DFT results

Hf0.75Zr0.25O2 with the monoclinic P21/c structure, Mg acceptors on 6.25% of the cation sublattice, O-site vacancies (3.12%) providing charge compensation, zero stress, one Hf23Zr7Mg2O62 special quasirandom structure (SQS) by r²SCAN (remark: not checked against measurements) => average high-frequency dielectric constant ε∞ 4.48
TS of the protolysis Al(CH3)Cl2(g) + HCl(g) → AlCl3(g) + CH4(g), S = 0 pathway by ωB97X-D3(BJ) => r_H–C (forming bond) 1.63 angstrom, Mayer bond order of the developing hydrogen–carbon bond 0.22
amorphous indium-zinc oxide (1:3 In:Zn), O atom (bonded to 4 Zn; 2.54 Å from the defect) at an O vacancy with one H 3.7 Å away (charge -1; as H on metal; the missing O was bonded to 4 Zn; the metals nearest to the vacant site are Zn at 1.3 Å, Zn at 1.7 Å, Zn at 1.7 Å, Zn at 2.8 Å and In at 3.3 Å) by r²SCAN (remark: such values missed their lab check; a learned potential made the glass; it may ionize in a larger cell; metals trap two of the electrons, and in HSE06 such forms are almost never as stable as charge +1; includes a lasting rearrangement of the glass) => C_Q (e²qQ/h) of ¹⁷O -1.74 MHz, quadrupolar asymmetry parameter ηQ 0.49
an antiparallel bilayer of CdI2-type ZnBr2 sliding from AbC AcB to AbC BaC stacking, sites lettered from the bottom, anions in capitals by LDA (remark: not checked against measurements) => shear domain wall energy (Frenkel-Kontorova model) 0.410 eV/nm, EDW (tensile wall, FK model) 0.721 eV/nm, domain wall (DW) width (tensile type, Frenkel-Kontorova estimate) 6.01 nm
V_O near the orthorhombic HfO2(100)/amorphous Al2O3 interface, site in the amorphous Al2O3 film, 1.0 Å off interface 2, bonds to 2 aluminum and 1 hafnium by HSE06 (remark: one site in one model; a lower structure may be missing; this method missed its lab check) => thermodynamic transition level (+2/+1) with respect to the valence band maximum of orthorhombic HfO2 3.43 eV, depth of the (+2/+1) trap level below the conduction band edge of orthorhombic HfO2 2.60 eV, (+2/+1) charge transition level above the VBM of amorphous Al2O3 2.97 eV, CTL (+2/+1) depth below the a-Al2O3 CBM 2.47 eV
borosilicate glass (Si30B8O72 model, Si:B = 15:4), one N2 molecule, at one cell's bottleneck, in a ring of 9 Si, 1 B and 10 O atoms, centred 1.98 Å from the nearest atom of the undisturbed glass, closest contact N to B 2.50 Å by transition-state theory on r2SCAN+rVV10 (remark: not checked against measurements; the glass is a bond-switching model; uncertain by an order of magnitude or more; a real film may be far more permeable) => log10 P at 200 °C for that cell (dilute-gas permeability P in mol/(m·s·Pa)) -22.0, log10 P at 400 °C for that cell (dilute-gas permeability P in mol/(m·s·Pa)) -19.6, log10 P at 900 °C for that cell (dilute-gas permeability P in mol/(m·s·Pa)) -17.2
InGaZnO4 (space group P2/m, #10), V(In)-Si(Ga) complex, with an ordered cation distribution, In sublattice site surrounded by 6 O at 2.19 Å on average, net spin moment 2 μB when the charge is +2 and 1 μB when it is +1 by DD-r2SCAN + one-dimensional multiphonon theory with HSE06 coupling (remark: the same atoms are lower as another defect; from an extrapolated curve; other routes probably dominate; such values missed their lab check badly, and real capture can be far faster) => σn (direct multiphonon, 300 K, q = +2) 1.9e-20 cm²
α-cristobalite SiO2(101) surface with 4.9 single silanol groups per nm², band of the O-H stretch of weakly hydrogen-bonded OH bonded to Si (the higher in wavenumber of 2 such; 2 modes per cell) at the reacting site before the step Hf-O-H* + HfCl4 → Hf-O-HfCl3* + HCl (earlier: HfCl4 binds at O-H and loses Cl as HCl, then H2O replaces the grafted group's Cl with OH, releasing HCl (three times)), A_cell = 1.6 nm² by r2SCAN+rVV10 (remark: such values missed their lab check in r2SCAN+rVV10) => intensity-weighted band center in the harmonic approximation 3762 cm^-1, harmonic wavenumber with deuterium substituted for hydrogen 2740 cm^-1
TS of the protolysis Ta(OH)2Cl3(g) + H2O(g) → Ta(OH)3Cl2(g) + HCl(g), S = 0 pathway by ωB97X-D3(BJ) => r_H–Cl (forming bond) 1.39 angstrom, Mayer bond order of the developing hydrogen–chlorine bond 0.73
H interstitial defect in the vicinity of the orthorhombic HfO2(100)/a-SiO2 interface, 6.1 Å on the HfO2 (orthorhombic) side of interface 2, bonded to 1 oxygen at charge +1 but to 2 hafnium at charge -1 by TASK (remark: one site in one model; a metastable level in HSE06; the H stays a proton, with its electrons on the stack's own atoms; its depth differs with its charge; the same calculation in HSE06 missed its lab check) => thermodynamic transition level (+1/0) with respect to the valence band maximum of orthorhombic HfO2 5.22 eV
reaction Si3H8* → SiH3SiH2SiH2* + H* on Si-terminated CoSi2(111) precovered with 2.7 Me-amd per nm², 1.49 nm² cell, Me-amd: N,N'-dimethylacetamidinate by harmonic transition-state theory on r2SCAN+rVV10//rev-vdW-DF2 (remark: the same calculation in rev-vdW-DF2 missed its lab check on clean surfaces' barriers; the layer has a lower arrangement that the search missed) => lg(k_fwd/s⁻¹) at 200 °C 5.2, lg(k_fwd/s⁻¹) at 300 °C 6.3, lg(k_fwd/s⁻¹) at 400 °C 7.1, log10 of the reactive sticking coefficient at 300 °C, neglecting site blocking by the layer -6.3
rutile GeO2 (space group P4_2/mnm, #136), V(Ge)-As(Ge) complex, charge -2, spin 1/2, about C1 symmetry, nucleus: Ge with 6 O at 1.74 to 1.97 Å, 1.91 Å from the atom with the most spin by HSE06 (remark: the isotropic part lacks core polarization) => ⁷³Ge principal hyperfine coupling constant of smallest magnitude 9.75 MHz, intermediate-magnitude principal value of the ⁷³Ge hyperfine tensor 10.1 MHz, germanium-73 hyperfine interaction along the principal axis of strongest coupling 10.9 MHz